We ran r²SCAN+rVV10 on Ba3ScP3 [P2_1/c] and found that its effective electron mass in the b direction is 0.93 m0, its electron effective mass in a direction tilted 2 degrees from the c axis is 1.4 m0 and its me* (2° from a*) is 3.3 m0.
We ran r²SCAN+U on FeAlTiO5 [Cmc21] and found that its c-axis electron effective mass is 4.2 m0, its effective electron mass in the b direction is 6.5 m0 and its me* along a is 13 m0.
When K4CaCl6 [R-3c] is calculated with r²SCAN+rVV10, the effective mass of electrons in the (001) plane is 0.48 m0 and the c-axis electron effective mass is 0.44 m0.
We ran r²SCAN+rVV10 on C2H6ClCuSe [P2_1/c] and found that its me* (24° from [10−1]) is 1.2 m0, its effective electron mass in the b direction is 1.3 m0 and its effective electron mass m*e (∥ [101]) is 5.5 m0.
When alluaudite-type Na2Fe3(PO4)3 is calculated with r²SCAN+U, the effective electron mass in the b direction is 6.5 m0 and the c-axis electron effective mass is 23 m0.
We ran r²SCAN+U on BaCoPuO6 [P-31c] and found that its effective mass of electrons in the (001) plane is 7.3 m0 and its c-axis electron effective mass is 34 m0.
We ran r²SCAN+rVV10 on Cs3AuTe2 [R-3c] and found that its effective mass of electrons in the (001) plane is 0.61 m0 and its c-axis electron effective mass is 0.22 m0.
When K2PtRh2O6 [C2/m] is calculated with r2SCAN, the electron effective mass me* at 4° from a is 1.2 m0, the effective electron mass in the b direction is 1.7 m0 and the electron m* at 4° relative to the a–b plane normal is 3.3 m0.
We ran r²SCAN+U on Na3TiV3O8 [C2/m] and found that its electron effective mass me* at 11° from a is 1.8 m0, its effective electron mass in the b direction is 2.4 m0 and its electron m* at 11° relative to the a–b plane normal is 5.7 m0.
When C5H14Cl2N2O3Pt [P-1] is calculated with r²SCAN+rVV10, the electron effective mass me* at 8° from a is 9.4 m0 and the electron effective mass in a direction tilted 5 degrees from the c axis is 16 m0.
We ran r2SCAN on Tl2CuPdF6 [I4/mmm] and found that its effective mass of electrons in the (001) plane is 1.5 m0 and its c-axis electron effective mass is 2.6 m0.
When Ba5(BO3)3Br [C2221] is calculated with r2SCAN, the c-axis electron effective mass is 0.59 m0, the effective electron mass in the b direction is 0.62 m0 and the me* along a is 0.68 m0.
When K2SrMgCl6 [P21/c] is calculated with r²SCAN+rVV10, the effective electron mass in the b direction is 0.40 m0, the me* (3° from a*) is 0.41 m0 and the electron effective mass in a direction tilted 3 degrees from the c axis is 0.42 m0.
We ran r²SCAN+rVV10 on phosphorus pentafluoride [P6_3/mmc] and found that its effective mass of electrons in the (001) plane is 0.68 m0 and its c-axis electron effective mass is 0.69 m0.
We ran r²SCAN+U on CuNi2AsO6 [R3] and found that its effective mass of electrons in the (001) plane is 7.8 m0 and its c-axis electron effective mass is 21 m0.
We ran r²SCAN+rVV10 on Cs4OCl2 [C2/m] and found that its effective electron mass in the b direction is 0.41 m0, its me* (15° from [10−1]) is 0.42 m0 and its me* (8° from [101]) is 0.53 m0.
We ran r2SCAN on PaPuO4 [I4_1/amd] and found that its effective mass of electrons in the (001) plane is 2.5 m0 and its c-axis electron effective mass is 5.9 m0.
We ran r²SCAN+rVV10 on C18H14O4 [P-1] and found that its electron effective mass me* at 2° from a is 1.6 m0 and its electron effective mass at 3° from the normal to the ac plane is 15 m0.
When Rb2PaCl6 [P-3m1] is calculated with r²SCAN+rVV10, the effective mass of electrons in the (001) plane is 5.8 m0.
When Dy3CuSnS7 [P6_3] is calculated with r2SCAN, the effective mass of electrons in the (001) plane is 1.5 m0 and the c-axis electron effective mass is 0.37 m0.
We ran r²SCAN+rVV10 on Cs3NdSm2Te6 [C2/m] and found that its effective electron mass in the b direction is 0.41 m0, its me* along a is 0.41 m0 and its effective mass of electrons along the ab-plane normal is 0.63 m0.
When Ba3Ta6Si4O26 [P-62m] is calculated with r2SCAN, the effective mass of electrons in the (001) plane is 23 m0 and the c-axis electron effective mass is 0.41 m0.
When GaNb2F11 [Ibam] is calculated with r2SCAN, the me* along a is 2.4 m0, the effective electron mass in the b direction is 3.2 m0 and the c-axis electron effective mass is 41 m0.
We ran r2SCAN on CaS [P63/mmc] and found that its effective mass of electrons in the (001) plane is 0.47 m0 and its c-axis electron effective mass is 0.76 m0.
When C26H22CuN4O10 [P-1] is calculated with r²SCAN+rVV10, the me* along a is 12 m0.
When La4Cu4O4SeS3 [P4mm] is calculated with r2SCAN, the effective mass of electrons in the (001) plane is 0.45 m0 and the c-axis electron effective mass is 3.2 m0.
When Cu2ZrSe3 [C2/m] is calculated with r2SCAN, the effective electron mass in the b direction is 0.38 m0, the me* (12° from [101]) is 1.1 m0 and the electron effective mass in a direction tilted 25 degrees from the c axis is 3.1 m0.
When Cu2(HF)2(HF2)F2 [C2/c] is calculated with r2SCAN, the effective electron mass in the b direction is 28 m0 and the electron effective mass in a direction tilted 6 degrees from the c axis is 38 m0.
When RbPdPS4 [I4/mcm] is calculated with r²SCAN+rVV10, the effective mass of electrons in the (001) plane is 0.97 m0 and the c-axis electron effective mass is 0.49 m0.
When Cs5USe5 [C2/m] is calculated with r²SCAN+rVV10, the effective electron mass in the b direction is 1.5 m0.
We ran r²SCAN+rVV10 on C12H14O4Zn [Cc] and found that its me* (17° from [101]) is 2.2 m0 and its electron effective mass in a direction tilted 23 degrees from the c axis is 6.3 m0.
When Na2PuO4 [Pbam] is calculated with r2SCAN, the c-axis electron effective mass is 1.1 m0 and the me* along a is 20 m0.